wurtzite beryllium monoxide, Ge on the Be site, substitution level 1/36 by hybrid DFT (HSE06) → lattice constant a 2.705 Å, cell parameter along the c axis 4.431 Å, doped-site bond distance d_avg, averaged over the 4 nearest neighbours 2.021 Å, atomic volume change ΔΩ/Ω0 3.115 %